Simulation summary

formula, space group, system, theory, remark, result
W, #229, "ordered alloy formed by replacing 1 out of every 16 W atoms with Ir, charge-neutral W15Ir cell with Pm-3m symmetry, uniaxial tensile loading along [100], all other stress components relaxed to zero", RPBE, not checked against measurements; earlier instabilities weren't tested, ideal strength in tension (first peak of the true stress vs. strain curve) 21.3 GPa; engineering strain corresponding to the ideal tensile strength 12.5 %; ideal tensile strength change (σ_alloy − σ_host)/σ_host -22.3 %
orthorhombic IrSi, #62, "structure type MnP, lattice parameters b < a < c, [100] tensile test under uniaxial stress conditions", DFT-r2SCAN, this method missed its lab check, ideal strength in tension (first peak of the true stress vs. strain curve) 18.1 GPa; ideal strength to Young's modulus ratio 0.047
cubic In2O3, #206, "bixbyite, tensile strain along [111] with the remaining stresses zero", HSE06 on r²SCAN geometries, the same calculation in r2SCAN missed its lab check; earlier instabilities weren't tested, "ideal strength in tension, estimated at the strain where the r2SCAN stress peaks 13.8 GPa"
(11-21)[1-100] symmetric tilt boundary in hexagonal close-packed Ti, -, "uniaxial tensile strain along the GB normal, no Poisson contraction, 0 K, 36-site bicrystal, narrowest width 5.1 Å, GB separation 13 Å, cutoff energy 520 eV", DFT-r2SCAN, not checked against measurements; a lower structure of the boundary may exist; the cell's two boundaries interact; usually a few % past an instability, ideal tensile strength (maximum normal stress) 18.7 GPa
cubic Mo3Al, #223, "structure type Cr3Si, tensile axis ∥ [110], other σij = 0", DFT-PBEsol, the same calculation in r2SCAN missed its lab check, ideal strength in tension (first peak of the true stress vs. strain curve) 31.5 GPa
GaN, #186, "ordered alloy formed by replacing 1 out of every 8 Ga atoms with Al, wurtzite phase, neutral Ga7AlN8 cell with P3m1 symmetry, under uniaxial tensile stress in the [0001] direction", RPBE, not checked against measurements; earlier instabilities weren't tested, ideal strength in tension (first peak of the true stress vs. strain curve) 27.1 GPa; engineering strain corresponding to the ideal tensile strength 12.5 %; ideal tensile strength change (σ_alloy − σ_host)/σ_host 3.8 %
AlN, P63mc, "ordered alloy with C on 1 of 8 Al sites, wurtzite structure, neutral Al7CN8 cell of symmetry Cm, in tension along [0001], other stresses relaxed", DFT-PBEsol, "not checked against measurements; the cell distorts with no load, and only one orientation of that was followed; earlier instabilities weren't tested", ideal strength in tension (first peak of the true stress vs. strain curve) 28.8 GPa; engineering strain corresponding to the ideal tensile strength 11.2 %; ideal tensile strength change (σ_alloy − σ_host)/σ_host -30.0 %
cubic PtAl2, #225, "fluorite lattice, pulled along [221], free to deform laterally and in shear", DFT-PBEsol, the same calculation in r2SCAN missed its lab check; in r2SCAN an instability sets in before the peak, ideal strength in tension (first peak of the true stress vs. strain curve) 18.9 GPa